Computed values

[DFT-r2SCAN] CsLi2(OH)3 (space group P21/m): elastic constant C44 = 19.9 GPa, elastic constant C55 = 10.0 GPa, elastic constant C66 = 15.5 GPa, elastic constant C15 = 1.4 GPa, elastic constant C25 = -1.7 GPa, elastic constant C35 = 8.1 GPa
[DFT-r2SCAN] ZnCuMgY (space group F-43m): elastic constant C11 = 108 GPa, elastic constant C12 = 52.6 GPa, elastic constant C44 = 42.8 GPa
[DFT-r2SCAN] Pd5Mg2Y (space group I4/mmm): elastic constant C11 = 177 GPa, elastic constant C12 = 83.4 GPa, elastic constant C13 = 102 GPa, elastic constant C33 = 156 GPa, elastic constant C44 = 65.3 GPa, elastic constant C66 = 61.0 GPa
[DFT-r2SCAN] ordered Sr0.5Ca0.5N (space group C2/m): elastic constant C44 = 37.0 GPa, elastic constant C55 = 34.0 GPa, elastic constant C66 = 29.9 GPa, elastic constant C15 = 11.1 GPa, elastic constant C25 = -2.7 GPa, elastic constant C35 = 14.5 GPa
[DFT-r2SCAN] MgGeP (space group R-3m): elastic constant C11 = 109 GPa, elastic constant C12 = 51.4 GPa, elastic constant C13 = 18.4 GPa, elastic constant C33 = 149 GPa, elastic constant C44 = 31.0 GPa, elastic constant C14 = -6.7 GPa
[r2SCAN+rVV10] SrAs2S4 (space group P1): elastic constant C11 = 69.3 GPa, elastic constant C12 = 9.5 GPa, elastic constant C13 = 14.4 GPa, elastic constant C22 = 52.1 GPa, elastic constant C23 = 12.3 GPa, elastic constant C33 = 42.1 GPa
[DFT-r2SCAN] InCuLaCa (space group F-43m): elastic constant C11 = 61.2 GPa, elastic constant C12 = 40.7 GPa, elastic constant C44 = 29.2 GPa
[DFT-r2SCAN] FeCu5 (space group C2/m): elastic constant C46 = 11.5 GPa
[r2SCAN+rVV10] C24H16Cd2N18 (space group P-1): elastic constant C45 = 1.6 GPa, elastic constant C46 = 1.7 GPa, elastic constant C56 = 2.0 GPa
[DFT-r2SCAN] Al4YLa3 (space group P4/mmm): elastic constant C11 = 73.3 GPa, elastic constant C12 = 45.3 GPa, elastic constant C13 = 43.5 GPa, elastic constant C33 = 76.1 GPa, elastic constant C44 = 53.2 GPa, elastic constant C66 = 58.3 GPa
[DFT-r2SCAN] Au2YCa (space group P4/mmm): elastic constant C11 = 101 GPa, elastic constant C12 = 52.3 GPa, elastic constant C13 = 49.2 GPa, elastic constant C33 = 98.9 GPa, elastic constant C44 = 24.7 GPa, elastic constant C66 = 30.2 GPa
[DFT-r2SCAN] YbKS2 (space group R-3m): elastic constant C11 = 91.1 GPa, elastic constant C12 = 23.6 GPa, elastic constant C13 = 26.1 GPa, elastic constant C33 = 74.6 GPa, elastic constant C44 = 27.5 GPa, elastic constant C14 = 9.9 GPa
[DFT-r2SCAN] Ir4ScCa2Ge3 (space group P-4m2): elastic constant C11 = 194 GPa, elastic constant C12 = 105 GPa, elastic constant C13 = 106 GPa, elastic constant C33 = 226 GPa, elastic constant C44 = 43.0 GPa, elastic constant C66 = 82.4 GPa
[r2SCAN+rVV10] Y4SbTe3 (space group Pm-3m): elastic constant C11 = 173 GPa, elastic constant C12 = 16.5 GPa, elastic constant C44 = 17.2 GPa
[DFT-r2SCAN] Ag5Ca3 (space group P-62m): elastic constant C11 = 80.4 GPa, elastic constant C12 = 40.3 GPa, elastic constant C13 = 38.7 GPa, elastic constant C33 = 56.7 GPa, elastic constant C44 = 24.2 GPa
[DFT-r2SCAN] Ni2Co13 (space group P-1): elastic constant C11 = 332 GPa, elastic constant C12 = 129 GPa, elastic constant C13 = 160 GPa, elastic constant C22 = 410 GPa, elastic constant C23 = 77.9 GPa, elastic constant C33 = 375 GPa